Computed values

Q: What does DFT-r2SCAN give for an O atom (bonded to 3 In and 1 Ga; 3.11 Å from the defect) at interstitial H (charge +1; as a hydroxyl; nearest metals In at 2.5 Å, In at 2.6 Å, In at 2.8 Å, Ga at 2.8 Å and In at 3.1 Å) in amorphous In-Ga oxide (In:Ga = 2:1) (remark: not checked against measurements; a learned potential made the glass; without the cell's charged background, about 0.2 eV higher per unit of positive charge; with the core hole its sign may differ)?
A: The initial-state O 1s core-level shift (CLS) from the mean O binding energy in the defect-free film is 0.19 eV and the initial-state O 1s core-level binding energy shift relative to the same atom in the defect-free structure is 0.04 eV.

Q: What does optB88-vdW on rev-vdW-DF2 geometries give for an ordered monolayer of the phosphonic acid C2H7O3P (R-PO(OH)2 → RPO3H* + ½ H2, R = ethyl) on pristine Ta(110) (remark: this kind of calculation missed its lab check)?
A: The optimal packing density among 3.72, 4.35 and 5.21 (lowest energy per molecule) is 4.35 molecules/nm².

Task: estimate the DFT-HSE06 result for Hf replacing Zr complexed with Mg replacing Zr in monoclinic zirconia (charge -1, spin 1/2, about C1 symmetry, nucleus: O with 3 Zr at 2.03 to 2.18 Å, 2.87 Å from the atom with the most spin) (remark: this charge is never the stable one).
Answer: smallest-magnitude principal value of the ¹⁷O hyperfine tensor 0.12 MHz, ¹⁷O A-tensor eigenvalue of intermediate magnitude 0.47 MHz, ¹⁷O HFC principal value Aii (greatest in magnitude) -15.4 MHz and A_iso^core(¹⁷O) 4.30 MHz

Q: What does HSE06 on r2SCAN geometries give for an O atom (bonded to 1 In and 2 Ga; 2.84 Å from the defect) at interstitial H (charge -1; as H on metal; nearest metals Ga at 1.5 Å, Ga at 2.6 Å, Ga at 2.7 Å, In at 2.8 Å and Ga at 3.1 Å) in a-InGaO (In:Ga = 1:5) (remark: such values missed their lab check; a learned potential made the glass; usually not the lowest form at this charge; includes a lasting rearrangement of the glass)?
A: The NQCC C_Q for ¹⁷O is -5.65 MHz.